Calculated properties

compound; system; theory; remark; result
Al(CH3)3F adsorbed on Mo(110); -; rev-vdW-DF2; "this method missed its lab check; some starts fell apart, so it may be short-lived"; E_form using solid Al and CH₄, HF and H₂ gases as references -0.97 eV
CN(ads) on CH-precovered Ir(111) with a CH areal density of 7.8 × 10^14 cm⁻²; 1.03 nm² cell; RPBE//rev-vdW-DF2; the same calculation in rev-vdW-DF2 missed its lab check on clean surfaces; "formation energy E_f with respect to gaseous CH₄, NH₃ and H₂ 2.78 eV; ΔE_ads relative to the clean surface (positive = weaker adsorption) -0.15 eV"
O vacancy occupied by a single H atom in amorphous In-Ga-Zn-O (In:Ga:Zn = 2:1:3); mean over sites, Fermi level at the conduction band minimum, against ½O2 and ½H2; HSE06; "a learned potential made the glass; not checked against measurements; some of its traps are shallow in r2SCAN, and may ionise in a larger cell"; E_f (q = -1) 4.49 eV
AlH2 adsorbed on Al/Ni-terminated NiAl(110); -; rev-vdW-DF2; this method missed its lab check; ΔEf vs. Al(s) and H₂(g) -0.63 eV
an interstitial N2 molecule in amorphous Ga-Zn oxide (Ga:Zn = 1:1); at a site beside a void where it rests at charge 0 as an N2 molecule, with N bonded to no metal, and N bonded to no metal, Fermi level at the conduction band minimum, against N2 gas; HISS; "a learned potential made the glass; not checked against measurements; without dispersion; one site in one model"; E_f (q = 0) 1.28 eV
+2 charge state of the peroxide created when holes self-trap in amorphous 4:1:1 In-Ga-Zn oxide; on atoms within a few Å of an O site at the top of the valence band, originally bonded to Zn at 2.01 Å, Zn at 2.02 Å, In at 2.13 Å, In at 2.27 Å, Fermi level at the conduction band minimum, against the perfect film; HISS; "a learned potential made the glass; not checked against measurements, and a related check on crystals missed; one site in one model"; E_f (q = +2) 2.93 eV
Ru(101̄5) with adsorbed CH₂C(C)CH; -; optB88-vdW//rev-vdW-DF2; the same calculation in rev-vdW-DF2 missed its lab check; energy of formation from CH₄(g) and H₂(g) 3.45 eV
tmm adsorbed on Al-terminated θ-CuAl2(001); tmm: trimethylenemethane; r2SCAN+rVV10//rev-vdW-DF2; the same calculation in rev-vdW-DF2 missed its lab check; energy of formation from CH₄(g) and H₂(g) 2.70 eV
PO adsorbed on Al-terminated Al3Ta(110); -; r2SCAN+rVV10//rev-vdW-DF2; the same calculation in rev-vdW-DF2 missed its lab check; formation energy E_f with respect to gaseous H₂O, PH₃ and H₂ -0.88 eV
Mo(CH3C(CH2)(CH3)N)((CH3)3CN)(N(CH3)2)2 adsorbed on Si-terminated hexagonal MoSi2(10-11); -; RPBE//rev-vdW-DF2; "the same calculation in rev-vdW-DF2 missed its lab check; some starts fell apart, so it may be short-lived"; E_form using solid Mo and CH₄, NH₃ and H₂ gases as references 14.29 eV
surface-bound N atom on Si-terminated NiSi₂(111); -; r2SCAN+rVV10//rev-vdW-DF2; the same calculation in rev-vdW-DF2 missed its lab check; energy of formation from NH₃(g) and H₂(g) 1.75 eV
an O vacancy near the interface of Hf0.5Zr0.5O2/SiO2 on Si(001); 0.4 Å into the amorphous SiO2 from interface 3, the second interface of SiO2 with Hf0.5Zr0.5O2, at a site bonded to 1 Hf + 1 Si + 1 Zr, Fermi level at the VBM of Si, against O2 molecules; HISS; "one site in one model; not checked against measurements"; E_f (q = 0) 5.92 eV